Calculated properties

According to r²SCAN+rVV10, an isolated slab with 6 metal-atom layers built from bulk P21/c HfO$_{2}$ in the (111) orientation (bare, defects per 49 Å²: 2 Gd on Hf and 1 V_O, dopant position: middle layers) (remark: not checked against measurements) has a mean CN_eff(Gd) of 6.25, an average Gd–ligand distance in the first coordination shell of 2.284 Å, a mean QTAIM charge of Gd of 2.11 e, a nearest-neighbor Gd–Gd distance of 3.59 Å, a separation of the closest Gd–V_O pair of 1.91 Å and an avg. bond-vector change (far from dopants) of 0.06 Å.